We ran DFT-PBE on PdBa (Cmcm, No. 63) and found that its formation energy from the elements is -0.6 eV/atom.
We ran DFT-r2SCAN on orthorhombic LaGaO3 (Pnma) and found that its formation energy from the elements is -3.0 eV/atom.
When Pa2C2BrCl (P4mm) is calculated with BEEF-vdW, the formation energy from the elements is -1.1 eV/atom.
We ran r2SCAN+rVV10 on CsLi2Cl3 (I4/mmm) and found that its formation energy from the elements is -2.2 eV/atom.
We ran PBE0 on beta-WSnO4 and found that its formation energy from the elements is -1.8 eV/atom. In experiments on WSnO4 (phase not stated), the formation enthalpy is -1163 kJ/mol (298 K).
When NiEuSb (P6_3/mmc, No. 194) is calculated with DFT-r2SCAN, the formation energy from the elements is -0.8 eV/atom.
We ran DFT-r2SCAN on Rh3ScBa2 (R-3m, No. 166) and found that its formation energy from the elements is -0.3 eV/atom.
When Li5AlSe4 (P21/m) is calculated with DFT-r2SCAN, the formation energy from the elements is -1.4 eV/atom.
When Sn2Cu7S8 (Amm2, No. 38) is calculated with DFT-r2SCAN, the formation energy from the elements is -0.4 eV/atom.
We ran DFT-r2SCAN on Al4La3BaGe2 (Amm2, No. 38) and found that its formation energy from the elements is -0.6 eV/atom.
When Cd2Zr (I4/mmm, No. 139) is calculated with DFT-r2SCAN, the formation energy from the elements is -0.1 eV/atom.
When Ti2Al3KO9 (P-3, No. 147) is calculated with DFT-r2SCAN, the formation energy from the elements is -3.1 eV/atom.
We ran r2SCAN+rVV10 on BeTlPS4 (I-4, No. 82) and found that its formation energy from the elements is -0.6 eV/atom.
When bridgmanite (MgSiO3) (Pnma, No. 62) is calculated with DFT-r2SCAN, the formation energy from the elements is -2.9 eV/atom. Measurements on it find a formation enthalpy of -1445.1 kJ/mol (perovskite, 298.15 K).
When ThMg2 (Fd-3m) is calculated with DFT-PBE, the formation energy from the elements is 0.0 eV/atom. As measured, ThMg2 (phase not stated) has a formation enthalpy of -7.5 kcal/mol (298 K).
When Ir2La2Ca (Cmmm, No. 65) is calculated with r2SCAN+rVV10, the formation energy from the elements is -0.5 eV/atom.
When MoTa3C4 (Pm-3m, No. 221) is calculated with DFT-r2SCAN, the formation energy from the elements is -0.5 eV/atom.
When Sr2TiGeO6 (Fm-3m) is calculated with DFT-r2SCAN, the formation energy from the elements is -3.0 eV/atom.
We ran r2SCAN+rVV10 on YLiS2 (R-3m, No. 166) and found that its formation energy from the elements is -2.1 eV/atom.
When BaRaO2 (P-3m1, No. 164) is calculated with DFT-r2SCAN, the formation energy from the elements is -2.6 eV/atom.
When Tl3AsO4 (P6_3, No. 173) is calculated with r2SCAN+rVV10, the formation energy from the elements is -1.2 eV/atom.
When Ga4In2Ir5 (I4/mmm, No. 139) is calculated with DFT-r2SCAN, the formation energy from the elements is -0.3 eV/atom.
We ran DFT-PBE on IrCa2 (Fm-3m, No. 225) and found that its formation energy from the elements is -0.2 eV/atom.
We ran r2SCAN+rVV10 on TaRhTe4 (Pmn21) and found that its formation energy from the elements is -0.5 eV/atom.
When GaYI (P-3m1, No. 164) is calculated with r2SCAN+rVV10, the formation energy from the elements is -1.2 eV/atom.
When SrRaNa2As2 (P4/nmm, No. 129) is calculated with r2SCAN+rVV10, the formation energy from the elements is -1.0 eV/atom.
We ran DFT-r2SCAN on In4Ni2Tm3 (P-3m1, No. 164) and found that its formation energy from the elements is -0.5 eV/atom.
When CoBe2 (I4/mmm) is calculated with DFT-PBE, the formation energy from the elements is -0.3 eV/atom.
We ran r2SCAN+rVV10 on Zn2TlLiS4 (I-4, No. 82) and found that its formation energy from the elements is -0.9 eV/atom.
We ran DFT-r2SCAN on K2Na2WO5 (C2/c) and found that its formation energy from the elements is -2.1 eV/atom.
We ran DFT-r2SCAN on GaZnF5 (C2/c, No. 15) and found that its formation energy from the elements is -2.7 eV/atom.
We ran DFT-r2SCAN on CdRh2Te (P4/nmm, No. 129) and found that its formation energy from the elements is -0.2 eV/atom.